Simulation summary

- VCrC in P3m1, constrained to the HfCrC lattice: PBEsol+SOC density of electronic states g(E) within roughly 0.2 eV on either side of the Fermi level 0.772 states/eV per atom
- Ca₃Hg₂Ga in P4/mmm: DFT-LDA density of electronic states g(E) within roughly 0.2 eV on either side of the Fermi level 0.493 states/eV per atom
- WTi₂SiC₄ in P3m1: r²SCAN+rVV10 density of electronic states g(E) within roughly 0.2 eV on either side of the Fermi level 0.300 states/eV per atom
- BaPt2As in I-42d, at 1.5 GPa: GGA-PBEsol density of electronic states g(E) within roughly 0.2 eV on either side of the Fermi level 0.318 states/eV per atom
- Hf₆N₂O in P-31m, constrained to the Ti₆N₂O lattice: r²SCAN+rVV10 density of electronic states g(E) within roughly 0.2 eV on either side of the Fermi level 0.560 states/eV per atom
- Mo₂CoB₂ in Immm: GGA-PBEsol density of electronic states g(E) within roughly 0.2 eV on either side of the Fermi level 0.528 states/eV per atom
- ordered W₀.₅Mo₀.₅Pt in I4/mmm: DFT-LDA density of electronic states g(E) within roughly 0.2 eV on either side of the Fermi level 0.759 states/eV per atom, Fermi velocity averaged over the Fermi surface 4.031 10⁵ m/s
- V₆CoPd in Pm-3: SCAN density of electronic states g(E) within roughly 0.2 eV on either side of the Fermi level 1.258 states/eV per atom